Q: What does LDA on r2SCAN+rVV10 geometries give for the Mo/o-Hf0.5Zr0.5O2/Mo stack in short circuit ((001)-oriented Pca2_1 film, (110)-oriented metal) (8 cation planes thick, ordered alloy, bcc Mo strained to fit the film, abrupt single-domain model, polarization counted from cubic fluorite, with Zn in place of all the outermost cations and 1 O removed for each outermost cation at its top interface, polarized toward the top interface) (remark: the same calculation in HSE06 missed its lab check; the film became distorted at an interface)?
A: The electron SBH at the interface on the tail side of the polarization vector is 1.34 eV, the electron barrier height for polarization directed toward the interface is 1.40 eV, the Φp (P pointing away from the interface) is 2.61 eV and the depth of the valence-band maximum below the electrode Fermi level (P toward the interface) is 2.55 eV.

Q: What does PBEsol on HSE06 geometries give for Hf on Al's site next to a vacancy of Al in θ-Al2O3 (C2/m) (charge 0, spin 1, on the Al site with 4 O at a mean 1.77 Å and the Al site with 4 O at a mean 1.77 Å, about Cs symmetry, nucleus: Hf with 6 O at 1.83 to 2.28 Å, part of the defect, 3.36 Å from the atom with the most spin) (remark: the ground state is unsure)?
A: The site spin magnetisation (Voronoi-cell integration) is -0.002 electrons.

Q: What does r2SCAN+rVV10 give for P_1 on Mg(0001)?
A: The minimum adatom–Mg distance at the TS of the lowest-barrier hop is 2.46 Å, the transition-state height above the clean surface's topmost atom, for the lowest-barrier hop is 1.63 Å and the adatom spin moment magnitude (Hirshfeld) at the lowest-barrier hopping saddle point is 0.00 μ_B.

Task: estimate the PBEsol on HSE06 geometries result for a Fe-for-B substitution in BN (F-43m) (charge -1, spin 2, about D2d symmetry, nucleus: B with 4 N at 1.51 to 1.59 Å, 2.59 Å from the atom with the most spin, mean of 4 alike) (remark: not a gapped ground state in this method).
Answer: a_iso(¹¹B) 2.02 MHz, dipolar hyperfine coupling T of ¹¹B (A∥ = a_iso + 2T) 1.21 MHz, CQ(¹¹B) -0.52 MHz and site spin magnetisation (Voronoi-cell integration) 0.019 electrons

Q: What does HSE06 ΔSCF give for an O atom (bonded to 2 Al at 1.70 to 1.81 Å with an angle of 156°; 4.7 Å from the defect's centre; 3.7 Å into the amorphous Al2O3 from the other interface) at an O vacancy (charge 0; 5.2 Å into the amorphous Al2O3 from the interface) in a stack of amorphous Al2O3 on amorphous InGa3Zn2O8 (remark: atoms' shifts narrowly missed their lab check; one small model of the interface)?
A: The O 1s chemical shift relative to the same atom in the absence of the defect is -0.02 eV.

Q: What does r2SCAN+rVV10//rev-vdW-DF2 give for *SiCl2 → *SiCl + *Cl over Rh(100) (remark: the same calculation in rev-vdW-DF2 missed its lab check; the saddle is mainly another motion than the bond's breaking)?
A: The ETS − EIS, with the adsorbed reactant as initial state is 0.16 eV and the saddle-point energy with respect to the gaseous reactant is -4.05 eV.

Q: What does r2SCAN+rVV10 give for rocksalt-structured AlN with 16.7% of its cation sites taken by Mg and 16.7% by Sn (0 GPa, Al32Mg8Sn8N48 quasirandom supercell, single configuration) (remark: not checked against measurements)?
A: The unit-cell parameter a is 4.188 Å.

Task: estimate the ωB97M-V/SMD//B3LYP-D4 result for In-N bond breaking by HF(aq) in InN modeled as an In(OH)F(H2O)-NHIn(OH)2(H2O) cluster (explicit solvation by 3 further H2O, 1 mol dm⁻³ etchant, mechanism in which the metal first coordinates the new ligand) (remark: this method missed its lab check; includes the metal's uptake of water; the metal may hold too few waters; forms with a further bridge, which can be much lower, were left out).
Answer: E_elec(RC) rel. to isolated reactants -145.0 kJ/mol, electronic energy of the In–F bond-forming first transition state with respect to the separated reactants -120.0 kJ/mol, INT electronic energy vs. separated reactants (non-water ligand added to metal, target bond unbroken) -147.4 kJ/mol and ΔE_elec of the product complex vs. separated reactants -148.3 kJ/mol

Task: estimate the LAK on r2SCAN geometries result for an In atom (bonded to 5 O at 2.04 to 2.60 Å) in amorphous In-Ga-O with In:Ga = 1:5 (undefected host, quenched structure no. 3) (remark: such values missed their lab check, which had only other elements; a learned potential made the glass; the sign means little, as η is near 1).
Answer: C_Q (e²qQ/h) of ¹¹⁵In -203 MHz

Task: estimate the LAK with a full core hole on r2SCAN geometries result for an O atom (neighbours Ga at 1.98 Å (which has 6 O), In at 2.12 Å (5 O), In at 2.12 Å (5 O), Ga at 2.34 Å (5 O)) in amorphous In-Ga oxide (In:Ga = 1:2) (defect-free, quenched sample 2, 1 eV broadening, energy scale calibrated to ZnO's measured peak) (remark: not checked against measurements; a learned potential made the glass).
Answer: O K-edge absorption intensity at the top of peak 1 of 3 (as a cross section) 0.65 Mb, σ_peak (O K-edge, 2nd of 3 peaks) 0.82 Mb and oxygen K-edge X-ray absorption cross section at peak 3 of 3 0.86 Mb

Q: What does PBEsol ΔSCF on HSE06 geometries give for an O atom (bonded to 2 Zr at 1.97 to 2.00 Å with an angle of 142°; 5.4 Å from the defect's centre; 5.1 Å into the amorphous ZrO2 from the other interface) at an O vacancy (charge 0; 1.8 Å into the amorphous ZrO2 from the interface) in a stack of amorphous ZrO2 film on amorphous Al2O3 (remark: atoms' shifts narrowly missed their lab check; one small model of the interface)?
A: The O 1s chemical shift relative to the same atom in the absence of the defect is -0.07 eV, the ΔEB^initial(O 1s) vs. the same atom without the defect is -0.02 eV and the final-state relaxation contribution to the O 1s BE shift vs. the same atom with no defect is -0.05 eV.

Task: estimate the HISS result for a threefold-coordinated Ge with two Si and one Ge neighbours and an unpaired dangling bond, near SiO2 on relaxed Si0.75Ge0.25(001) (1.4 Å into the Si0.75Ge0.25 from interface 1, total charge 0, reaction: Ge• + HF → Ge-F + H) (remark: one path at one site in one model; the released atom ends up bonded, not free; not checked against measurements).
Answer: energy change from the isolated neutral dangling bond and gaseous HF to the initial state -0.05 eV, transition-state energy relative to the isolated neutral dangling bond and gas-phase HF 1.93 eV and final-state energy on the reaction path, measured from the unreacted neutral dangling bond and isolated HF 0.63 eV

Q: What does LAK on r2SCAN geometries give for an O atom (bonded to 3 In and 1 Ga; 3.49 Å from the defect) at interstitial H (charge -1; as a hydroxyl; nearest metals Ga at 2.4 Å, In at 2.5 Å, In at 2.7 Å, In at 2.7 Å and In at 2.8 Å) in amorphous In-Ga-O with In:Ga = 2:1 (remark: such values missed their lab check; a learned potential made the glass; metals trap two of the electrons, and in HSE06 such forms are almost never as stable as charge +1; the sign means little, as η is near 1)?
A: The ¹⁷O C_Q is 1.35 MHz.

Q: What does r2SCAN + Landauer transport give for Ti substituting for Al at the Σ5 (310)[001] symmetric tilt grain boundary in θ-CuAl2 (1.1 solute atoms per nm²) (remark: this method missed its lab check on pure metals' clean boundaries; may include another fault beside the boundary; may not be converged)?
A: The solute contribution to the specific grain boundary resistance is 0.143 fΩ m², the resistance-area product is 0.645 fΩ m², the mean electron reflectivity is 37.4 % and the Landauer conductance per unit area is 0.5798 ×10¹⁵ S/m².

Task: estimate the r2SCAN meta-GGA result for V_O defect in the interface region of HfSiO4 on Si(001) (HfSiO4/Si(001) interface 1 (upper Si face), 2.7 Å into the a-HfSiO4, site coordinated by 2 Hf and 1 Si) (remark: one site in one model; shallow levels aren't counted; includes a wider rearrangement of the stack; a lower structure may be missing).
Answer: equilibrium charge state at EF = E_VBM of Si 2 e and q at EF = E_CBM of Si 0.00 e

Q: What does PBEsol ΔSCF on r2SCAN+rVV10 geometries give for an O atom (bonded to H and O, and to Hf of the surface) of intact adsorbed H2O2 on clean m-HfO2(001) (coverage = 0.95/nm2) (remark: not checked against measurements; the surface is metastable, as it has a lower form; at best metastable, as a reacted form is lower; a bond of the surface opens; less sure, as electrons probably drifted into a level that the hole pulls down)?
A: The O 1s XPS chemical shift vs. O bonded to both H and O in the free H2O2 molecule is 0.16 eV.